DFT results

orthorhombic Hf0.5Zr0.5O2(100) on amorphous SiO2, Zr atom (bonded to 6 O at 1.97 to 2.25 Å; 2.4 Å from the defect's centre; 1.1 Å into the orthorhombic Hf0.5Zr0.5O2 from the interface) at an O vacancy (charge +2; 0.3 Å into the orthorhombic Hf0.5Zr0.5O2 from the interface) in a stack by HSE (remark: one small model of the interface; the alloy is an ordered stand-in; includes a wider rearrangement of the stack; atoms move off their sites; the defect has rebonded away from its first site) => intrinsic-atomic-orbital (IAO) charge of Zr (ground state) 1.67 e